| Compound | System | Theory | Remark | Result |
|---|---|---|---|---|
| Ir thermal ALD (CpIr(C2H4)2/purge/H2/purge) on Ir(111) | doses: 10 Pa for 2 s then 100 Pa for 10 s, with 5 s purges | a mean-field microkinetic model on optB88-vdW//rev-vdW-DF2 (worse than guessing on published processes) | this model missed its lab check; the model has no sink for the precursor's carbon, so any that stays limits growth; no growth of Ir; that may be false, as this functional puts deposition too far uphill | net GPC (Ir, 100 °C) 0.00 atoms/nm² |
| thermal ALD of IrSi on Si-terminated IrSi(011) (axes b < a < c) from Ir(acac)3, then Si2Cl6, then H2 | doses: 10 Pa for 2 s then 100 Pa for 10 s then 100 Pa for 10 s, with 5 s purges, acac: acetylacetonate | a mean-field microkinetic model on rev-vdW-DF2 (worse than guessing on published processes) | this model missed its lab check; growth from the precursor alone may be false; the model has no sink for the precursor's carbon, so any that stays limits growth; unlimited, CVD-like growth from an endless supply of gas, off the film's composition, with solid C favoured | net GPC (Ir, 300 °C) 4.0 atoms/nm²; net GPC (Si, 300 °C) 0.45 atoms/nm² |